Simulation summary

crystal, symmetry, system, functional, density of states within about 0.4 eV of the Fermi level [states/eV per atom]
Y-Ir-Rh compound Y₂IrRh, "Fm-3m, no. 225", -, LDA, 0.416
cobalt niobium sulfide (CoNb₃S₆), "P6₃22, no. 182", "substitutional Zr on the Nb site (site 1 of 2), 1/12 substitution", GFN1-xTB (tight binding), 1.013